Within transition-state theory on rev-vdW-DF2//r²SCAN+rVV10, the etch step (*Si)2(*SiH)Si(NH2) + HF(g) + H2O(g) → (*Si)2SiF(NH2) + *SiH2 + H2O(g) (HF breaking the Si-Si dimer bond, with H2O as the proton's relay) on Si(100)-(2×1) fully covered by NH₂–Si–Si–H dimers, all oriented the same way within the row (1.18 nm² cell) (remark: r2SCAN+rVV10 missed its lab check on barriers) is found to have a log10(k/s⁻¹) for barrier crossing from the adsorbed state at 25 °C of -17.7, a log10(k/s⁻¹) for barrier crossing from the adsorbed state at 250 °C of -4.8 and a log10(k/s⁻¹) for barrier crossing from the adsorbed state at 600 °C of 2.0.

The reaction O-Ru(C5H5)* + H2 → O-RuH* + CpH (co-reactant's ligand exchange; following O-H* + RuCp2 → O-Ru(C5H5)* + CpH; the grafted Ru is bonded to one O and one OH of the surface) on silanol-terminated SiO₂(101) in the α-cristobalite structure, αOH = 4.9 OH/nm² (single silanols only) (1.63 nm² cell) was studied in transition-state theory on rev-vdW-DF2//r²SCAN+rVV10 (remark: r2SCAN+rVV10 missed its lab check on barriers; a spin crossing wasn't calculated; the products lie above the transition state), where its log10(k/s⁻¹) from the adsorbed state at 300 °C equals -0.3 and its log10(k/s⁻¹) from the adsorbed state at 400 °C equals 1.6.

The reaction Si-H* + AlMe2(OiPr) → Si-AlMe(OiPr)* + CH4 (ligand exchange on a hydrogen-ended surface) on dimerized Si₀.₅Ge₀.₅(100)-2×1 with one H adsorbed at each end of every dimer (1.22 nm² cell) was studied in transition-state theory on ωB97M-V//r²SCAN+rVV10 (remark: not checked against measurements; one random arrangement of the alloy), where its log10(k/s⁻¹) from the adsorbed state at 100 °C equals -7.5, its log10(k/s⁻¹) from the adsorbed state at 200 °C equals -3.3, its log10(k/s⁻¹) from the adsorbed state at 300 °C equals -0.5 and its log10(k/s⁻¹) from the adsorbed state at 400 °C equals 1.5.

Within transition-state theory on ωB97M-V//r²SCAN+rVV10, the reaction Hf-N-H* + TaCl5 → Hf-N-TaCl4* + HCl (next cycle's ligand exchange; following N-H* + HfCl4 → N-HfCl3* + HCl and then N-HfCl3* + NH3 → N-HfCl2(NH2)* + HCl and then N-HfCl2(NH2)* + NH3 → N-HfCl(NH2)2* + HCl and then N-HfCl(NH2)2* + NH3 → N-Hf(NH2)3* + HCl; the grafted Hf is bonded to one N and two NH2 of the surface) on β-Si₃N₄(0001) surface with 6.0 NH₂/nm² and 6.0 NH/nm² (1.50 nm² cell) (remark: r2SCAN+rVV10 missed its lab check on barriers; a higher saddle may lie on the way; other bonds change too; the products lie above the transition state) is found to have a log10(k/s⁻¹) from the adsorbed state at 100 °C of 5.7, a log10(k/s⁻¹) from the adsorbed state at 200 °C of 7.5, a log10(k/s⁻¹) from the adsorbed state at 300 °C of 8.6 and a log10(k/s⁻¹) from the adsorbed state at 400 °C of 9.5.

Within transition-state theory on RPBE//r²SCAN+rVV10, the reaction SiH2Cl* → SiHCl* + H* (decomposition of an adsorbed fragment; the group's H moves to a surface Si atom that is three or more bonds from its site, and its Si atom bonds to a surface Si atom that is two bonds from its site) at the two atoms of one dimer (Si-SiH2Cl and Si-Cl) on otherwise clean (2×1)-Si(001) with a lone C atom right below the active site (2.36 nm² cell) (remark: r2SCAN+rVV10 missed its lab check on barriers) is found to have a decadic logarithm of the kinetic constant for passing over the barrier, k in s⁻¹, at 400 °C of 5.7, a decadic logarithm of the kinetic constant for passing over the barrier, k in s⁻¹, at 600 °C of 7.3, a decadic logarithm of the kinetic constant for passing over the barrier, k in s⁻¹, at 800 °C of 8.3 and a decadic logarithm of the kinetic constant for passing over the barrier, k in s⁻¹, at 1000 °C of 9.0.